Calculated properties

At the r2SCAN+rVV10//rev-vdW-DF2 level, cyclo[C(CHCH2)CHCHCHCHCH] adsorbed on Ru(10-15) (remark: the same calculation in rev-vdW-DF2 missed its lab check on binding energies) shows a Gibbs adsorption energy within the harmonic approximation at 200 °C and 10 Pa of -2.98 eV, a Gibbs adsorption energy within the harmonic approximation at 300 °C and 10 Pa of -2.68 eV and a Gibbs adsorption energy within the harmonic approximation at 400 °C and 10 Pa of -2.37 eV. At the ωB97X-D3(BJ) level, the gas-phase formation of Al(NH₂NH)(CH₃)₂ and H₂ from AlH(CH₃)₂ and N₂H₄ by protonolysis shows an Al–H interatomic distance for the bond that reacts in the first reactant of 1.59 Å, an Al–H Mayer bond order in the first reactant (reacting bond) of 0.94, a Hirshfeld atomic charge on aluminum in reactant 1 of 0.55 e, a length of the reacting H–N bond in the second reactant of 1.02 Å and a MBO(H–N) for the reacting bond in the second reactant of 0.99. At the PBE0-D3(BJ)//ωB97X-D3(BJ) level, gaseous LaBr2⁻ (singlet, anion of: lanthanum dibromide) shows a ΔE(singlet → triplet) excluding zero-point energy of 0.03 eV. At the r²SCAN level, wurtzite-type ZnO with magnesium substituted on 50% of the cation sites ((0001) film, equibiaxial strain -3%, one SQS realization, cell contents Zn₂₄Mg₂₄O₄₈) (remark: not checked against measurements) shows an electromechanical coupling factor kt² of 6.3 %. According to HSE06 on r2SCAN+rVV10 geometries, 180° domain wall on (010) in ferroelectric orthorhombic Pca2_1 ZrO₂ with Si substituted for Zr at the wall (same tetragonal distortion in both domains, no polar-layer offset, q = 0, defect at nonpolar parent coordinates (0, 0, 0), 54 Å² of DW per defect) (remark: not checked against measurements; the defect partly reverses its neighbours; the wall slides freely from some places; the wall is held partway through a step, so it depends on the defects' spacing) has a domain-wall binding energy of the defect (positive = bound) of 0.797 eV. At the r2SCAN+rVV10 level, one CO2 molecule in amorphous SiOCN with 11% H (modelled as Si40O40N18C10H14) (at one cell's bottleneck, in a ring of 10 Si, 3 C and 7 O atoms, centred 1.48 Å from the nearest atom of the undisturbed glass, closest contact O to H 2.06 Å) (remark: not checked against measurements; the glass is a bond-switching model; for the intact gas, which may also react with the glass) shows an overall permeation barrier along the optimal minimum-energy path (MEP) through the glass, referenced to the isolated gas species of 0.58 eV, a diffusion energy barrier ΔE_diff (top of the easiest pathway through the glass, with the lowest-energy site as zero) of 1.12 eV and a ZPE correction to the permeation barrier of 0.04 eV. According to binary-encounter-Bethe (BEB) theory on Hartree-Fock orbitals with an ωB97M-V threshold, gaseous HfCl4(CO) (name: carbonyltetrachlorohafnium) (remark: not checked against measurements; Hartree-Fock's electronic state may differ from DFT's) has a peak value of the total electron ionisation cross-section Q_ion of 17.7 Å² and an E(σ_max) for electron-impact ionization of 76 eV. At the rev-vdW-DF2 level, the transition state for diffusion of N into the Si-terminated MnP-type RhSi(011) surface (axes b < a < c, 1.3 N atoms/nm², between its most stable site up to 2.15 Å deep and that 2.15 to 4.3 Å deep) (remark: a whole plane shifted sideways, so it may depend on the slab's size) shows a N height above the topmost atoms of the clean surface of -4.91 Å, a minimum N–Si interatomic distance of 1.72 Å, a minimum N–Rh interatomic distance of 2.04 Å and a Bader charge on N of -1.60 e. At the harmonic transition-state theory on optB88-vdW//rev-vdW-DF2 level, the surface step CH₃N(C)CHCN(CH₂)CH₃* + O* → CH₃N(C)CHCN(CH)CH₃* + OH* on the (0001) face of cobalt (remark: the same calculation in rev-vdW-DF2 missed its lab check on barriers) shows a log10 of the forward rate constant in site⁻¹ s⁻¹ at 200 °C and unit coverages of 2.4, a log10 of the forward rate constant in site⁻¹ s⁻¹ at 300 °C and unit coverages of 4.3, a log10 of the forward rate constant in site⁻¹ s⁻¹ at 400 °C and unit coverages of 5.6 and a base-10 logarithm of the per-site reverse rate constant in s⁻¹ at 300 °C and unit coverages of 4.7. According to rev-vdW-DF2//r2SCAN+rVV10, the reaction Zr(CO)* + 4 F* → Zr vacancy + ZrF4(CO)(g) at a top Zr atom (originally bonded to already come out onto the surface, 6.4 Å from its site, and has 6 F) on fluorinated m-ZrO₂(1̄11) with 18.0 F/nm² (rebuilt surface, 1.33 nm² simulation cell) (remark: not checked against measurements; a state may be metastable; the surface has many rebuilt forms, and lower ones may exist; the surface is metastable, as it has a lower form) has an E_des of the etch product of 2.16 eV. According to r²SCAN, Se on O's site in rutile SnO2 (P42/mnm) (remark: this charge state isn't settled) has a d_min(Se–O), q = +6 of 1.72 Å, a displacement of Se from the lattice site in charge state +6 of 1.61 Å, a d_min(Se–O), q = +4 of 1.77 Å, a displacement of Se from the lattice site in charge state +4 of 1.61 Å, a d_min(Se–Sn), q = +1 of 2.39 Å and a displacement of Se from the lattice site in charge state +1 of 0.56 Å. At the ωB97M-V//r2SCAN+rVV10 level, the reaction O-H* + InCp → O-In* + CpH (first ligand exchange) on β-phase Ga₂O₃(010) surface after hydroxylation, with areal densities of 5.8 nm⁻² for terminal OH and 5.8 nm⁻² for bridging OH (cell cross-section 1.37 nm² parallel to the surface) (remark: not checked against measurements) shows a pre-reaction adsorption energy, negative when bound of -0.75 eV, an overall reaction energy, from separated reactants to separated products of -0.53 eV, an energy change from the separated reactants to the separated products, at the energetically preferred site found of -0.64 eV, a product-complex energy relative to the separated reactants (products adsorbed, not yet desorbed) of -0.98 eV and a desorption energy E_des (gaseous product) of 0.45 eV.